| Crystal | Space group | System | Functional | Remark | Result |
|---|---|---|---|---|---|
| potassium copper telluride (KCu₃Te₂) | No. 12 | electrons | HSE06+SOC | - | (PF/τ)_max (300 K, abs(S) ≥ 100 μV/K) 11 ×10¹⁰ W/(m K² s) |
| BaO₄S | No. 62 | electrons | HSE06+SOC | - | (PF/τ)_max (300 K, abs(S) ≥ 100 μV/K) 2.9 ×10¹⁰ W/(m K² s); (PF/τ)_max (600 K, abs(S) ≥ 100 μV/K) 7.6 ×10¹⁰ W/(m K² s); (PF/τ)_max (900 K, abs(S) ≥ 100 μV/K) 15 ×10¹⁰ W/(m K² s) |
| chalcopyrite CdP₂Sn | No. 122 | holes | r2SCAN+SOC | The undoped crystal's own electrons and holes change the coefficient by 10 μV/K or more up to 10¹⁸ per cm³ at 900 K, and the second set's often at heavier doping and lower temperature too. Those values hang on the gap, and on giving electrons and holes the same relaxation time. r2SCAN usually makes a gap too narrow. HSE06 gives these bands a gap of 1.24 eV | (PF/τ)_max (300 K, abs(S) ≥ 100 μV/K) 12 ×10¹⁰ W/(m K² s) |
| MgO₅SiTi | No. 9 | electrons | r2SCAN+SOC | - | peak τ-scaled power factor σS²/τ at 300 K 13 ×10¹⁰ W/(m K² s); peak τ-scaled power factor σS²/τ at 600 K 25 ×10¹⁰ W/(m K² s); peak τ-scaled power factor σS²/τ at 900 K 29 ×10¹⁰ W/(m K² s) |
| cesium lead oxide (Cs₂PbO₃) | No. 63 | electrons | HSE06+SOC | - | peak τ-scaled power factor σS²/τ at 300 K 2.8 ×10¹⁰ W/(m K² s); peak τ-scaled power factor σS²/τ at 600 K 7.5 ×10¹⁰ W/(m K² s); peak τ-scaled power factor σS²/τ at 900 K 13 ×10¹⁰ W/(m K² s) |
| iridium tin boride (Ir₆Sn₅B₂) | No. 189 | electrons | HSE06+SOC | - | peak τ-scaled power factor σS²/τ at 300 K 0.11 ×10¹⁰ W/(m K² s); peak τ-scaled power factor σS²/τ at 600 K 0.097 ×10¹⁰ W/(m K² s); peak τ-scaled power factor σS²/τ at 900 K 0.0034 ×10¹⁰ W/(m K² s) |
| calcium magnesium oxide (Ca₃MgO₄) | No. 47 | holes | r2SCAN+SOC | - | peak τ-scaled power factor σS²/τ at 300 K 18 ×10¹⁰ W/(m K² s); peak τ-scaled power factor σS²/τ at 600 K 49 ×10¹⁰ W/(m K² s); peak τ-scaled power factor σS²/τ at 900 K 71 ×10¹⁰ W/(m K² s) |
| B₂F₈Mg | No. 12 | holes | r2SCAN+SOC | The holes are so heavy that they may hop rather than move in bands, which the calculation assumes | peak τ-scaled power factor σS²/τ at 300 K 10 ×10¹⁰ W/(m K² s); peak τ-scaled power factor σS²/τ at 600 K 12 ×10¹⁰ W/(m K² s); peak τ-scaled power factor σS²/τ at 900 K 12 ×10¹⁰ W/(m K² s) |
| HfTi2Pd4Sb4 | I-42m | electrons | r2SCAN+SOC | The undoped crystal's own electrons and holes change the coefficient by 10 μV/K or more up to 10¹⁸ per cm³ at 600 K and up to 10¹⁹ at 900 K, and the second set's often at heavier doping and lower temperature too. Those values, of which some even have their sign reversed, hang on the gap, and on giving electrons and holes the same relaxation time | peak τ-scaled power factor σS²/τ at 300 K 16 ×10¹⁰ W/(m K² s); peak τ-scaled power factor σS²/τ at 600 K 40 ×10¹⁰ W/(m K² s); peak τ-scaled power factor σS²/τ at 900 K 52 ×10¹⁰ W/(m K² s) |
| CaH₂O₂ | No. 15 | electrons | r2SCAN+SOC | - | peak τ-scaled power factor σS²/τ at 300 K 2.9 ×10¹⁰ W/(m K² s); peak τ-scaled power factor σS²/τ at 600 K 8.0 ×10¹⁰ W/(m K² s); peak τ-scaled power factor σS²/τ at 900 K 14 ×10¹⁰ W/(m K² s) |
| AgBHg₂Se₄ | No. 82 | holes | HSE06+SOC | - | (PF/τ)_max (300 K, abs(S) ≥ 100 μV/K) 14 ×10¹⁰ W/(m K² s) |
| alpha-AsBiO₄ | - | electrons | r2SCAN+SOC | - | peak τ-scaled power factor σS²/τ at 300 K 9.4 ×10¹⁰ W/(m K² s); peak τ-scaled power factor σS²/τ at 600 K 20 ×10¹⁰ W/(m K² s); peak τ-scaled power factor σS²/τ at 900 K 24 ×10¹⁰ W/(m K² s) |